Computed values

| Crystal | Space group | Functional | Aggregate shear-wave velocity VS [km/s] | Debye temperature derived from elastic moduli [K] |
|---|---|---|---|---|
| CdAl | R-3m, rhombohedral | LDA | 1.604 | 204.0 |